{"compound": "TiInCl6", "space_group": "R-3", "method": "GGA-PBEsol", "ρ_calc [g/cm3]": 3.349, "average nearest-neighbor distance [Å]": 2.392, "length of lattice vector a [Å]": 6.186, "c-axis lattice parameter [Å]": 16.85, "avg. NN distance at the Cl site (2 neighbors) [Å]": 2.486}
{"compound": "Cu4S3", "space_group": "I41/amd", "method": "r2SCAN meta-GGA", "ρ_calc [g/cm3]": 4.351, "average nearest-neighbor distance [Å]": 2.180, "length of lattice vector a [Å]": 6.768, "c-axis lattice parameter [Å]": 11.68, "avg. NN distance at the S site (4 neighbors) [Å]": 2.236}